Bismuth on the lanthanum site in hexagonal La2O3 (lowest formation energy configuration for each q) was studied in HSE06 hybrid DFT (remark: not checked against measurements), where its change in formation energy at a hydrostatic volume change of -1.5% (charge 0) equals -1 meV, its change in formation energy at a hydrostatic volume change of +1.5% (charge 0) equals -7 meV, its change in formation energy at -2% biaxial strain in the (001) plane (charge 0) equals -33 meV, its change in formation energy at +2% biaxial strain in the (001) plane (charge 0) equals 2 meV, its change in formation energy at -1% strain under uniaxial stress along [100] in the most favourable orientation (charge 0) equals -3 meV and its change in formation energy at +1% strain under uniaxial stress along [100] in the most favourable orientation (charge 0) equals 1 meV.

the gas-phase dissociation ZnMe(OMe) → Zn(OMe) + CH3 was studied in CCSD(T)//ωB97X-D3(BJ) (remark: not checked against measurements), where its bond dissociation energy at 0 K equals 3.31 eV.

Within r2SCAN+rVV10, Co on Pt's site in free-standing monolayer 1T-PtS2 (remark: not checked against measurements) is found to have a formation energy when neutral (from hcp Co and fcc Pt) of 0.73 eV.

Within ωB97M-V, the gas-phase reaction InI3 + H2O → InI2(OH) + HI (remark: not checked against measurements; the saddle lies below the separated products; the barrier from the reactants' complex may be much higher) is found to have an activation enthalpy at 298 K (one step, from separated reactants) of 79.6 kJ/mol, a Gibbs energy of activation at 298 K and 1 bar (one step, from separated reactants) of 117 kJ/mol, a Gibbs energy of activation at 500 K and 1 bar (one step, from separated reactants) of 143 kJ/mol, a Gibbs energy of activation at 700 K and 1 bar (one step, from separated reactants) of 169 kJ/mol and an activation entropy at 298 K and 1 bar (one step, from separated reactants) of -125 J/(mol K).

Within LC-ωPBE-D3(BJ)/SMD//B3LYP-D4, peracetic acid oxidation of the Ge–Ge bond of the Ge model cluster GeH2(OH)–GeH3 in water (3 more waters included explicitly, 1 mol dm⁻³ etchant, oxidation proceeds stepwise) (remark: this method missed its lab check; the change with temperature is unreliable; B3LYP-D4 and ωB97M-V disagree, so the saddle may be misplaced; ωB97M-V's barriers for Ge and SiGe are far above those from measured etch rates) is found to have a log10 of the Eyring rate per bond in s⁻¹ (80 °C, 1 mol/L of etchant) of -8.5.

Within PBEsol ΔSCF on r2SCAN+rVV10 geometries, a C atom (in C4H13MoN2; bonded to 3 H and N; 1.8 Å above the adsorbate-free surface's top heavy atom; one of 2 alike) of the adsorbed product of the step O-Mo(NMe2)3* → O-MoH(NMe2)2* + MeN=CH2 (earlier: Mo(NMe2)4 binds at O-H and loses NMe2 as HNMe2) on hydroxylated α-cristobalite SiO2(101) (single silanols, 4.9 OH/nm²) (0.61 nm⁻² coverage) (remark: its lab check passed, but had no case like this; not fully relaxed in its magnetic state; the product may have lower forms) is found to have a core-level C 1s binding energy (from the vacuum level of the adsorbate-free surface, calibrated to one measured line) of 290.78 eV.

Within r2SCAN meta-GGA, a Zn atom (bonded to 4 O; 2.40 Å from the defect) at an O vacancy (charge 0; the missing O was bonded to 2 In and 2 Zn; nearest metals Zn at 1.7 Å, In at 2.0 Å, In at 2.1 Å, Zn at 2.4 Å and In at 3.2 Å) in amorphous In-Ga-Zn oxide (In:Ga:Zn = 1:1:2) (remark: not checked against measurements; a learned potential made the glass; with the core hole its sign may differ) is found to have an initial-state Zn 1s binding-energy shift (relative to its element's mean in the defect-free film) of 0.88 eV and an initial-state Zn 1s binding-energy shift (relative to the same atom without the defect) of 0.25 eV.

Within HSE06-D3(BJ)//r2SCAN+rVV10, the reaction O-H* + Hf(NMe2)4 → O-Hf(NMe2)3* + HNMe2 (with further changes of bonds; Hf(NMe2)4 = tetrakis(dimethylamido)hafnium) on a-WO3 surface (4.1 OH nm⁻²) representing the native oxide of tungsten (1.46 nm² surface unit cell) (remark: r2SCAN+rVV10 missed its lab check on barriers; from a constrained structure, not a true saddle; one patch of a glass that a learned potential made) is found to have an activation barrier (from the adsorbed state) of 0.42 eV and a transition-state energy (relative to the separated reactants) of -1.25 eV.

Within ωB97M-V without VV10//ωB97X-D3(BJ), gaseous AlF3(PMe3) (name: trifluoro(trimethylphosphine)aluminium) (remark: not checked against measurements) is found to have a mean static electronic polarizability of 12.5 Å³.

Within transition-state theory with Eckart tunneling on PW6B95-D3(BJ)//ωB97X-D3(BJ) (ωB97X-V for some structures), the gas-phase silylation Ni(acac)2 + SiH4 → Ni(SiH3)(acac) + Hacac (Hacac: acetylacetone (enol), acac: acetylacetonate) (remark: not checked against measurements; a ground state's spin is unsure) is found to have a log10 of the rate constant in cm³ molecule⁻¹ s⁻¹ (100 °C, high-pressure limit) of -33.3, a log10 of the rate constant in cm³ molecule⁻¹ s⁻¹ (200 °C, high-pressure limit) of -29.0, a log10 of the rate constant in cm³ molecule⁻¹ s⁻¹ (300 °C, high-pressure limit) of -26.1 and a log10 of the rate constant in cm³ molecule⁻¹ s⁻¹ (400 °C, high-pressure limit) of -24.1.

Within r2SCAN+rVV10, a C atom (in CF2; bonded to 2 F, and to Ta of the surface) of reacted CF4 (split into CF2 (on Ta) and 2 × F (on Ta)) on clean c-TaN(100) with a distorted structure (0.65 nm⁻² coverage) (remark: the thin slab distorts; the surface is metastable, as it has a lower form; other products may be lower) is found to have a shortest bond length C-F of 1.32 Å, a longest bond length C-F of 1.33 Å, a bond length C-Ta (to the surface) of 2.09 Å and a height above the adsorbate-free surface's top heavy atom of 1.6 Å.

Within one-shot HSE06 on r2SCAN+rVV10 orbitals and geometries, a slab model of the orthorhombic Pca21 ZrO2 (010) surface (free-standing, 6 cation layers) (c-axis polarization, 1 NH3 added to each side of the slab, in-plane cell area 27 Å²) (remark: not checked against measurements; sensitive to the arrangement of H; the k-mesh can miss a band edge) is found to have an ionisation energy (mean of both faces) of 6.24 eV, an electron affinity (mean of both faces) of 0.80 eV and a calculated band gap (counting any surface states) of 5.44 eV.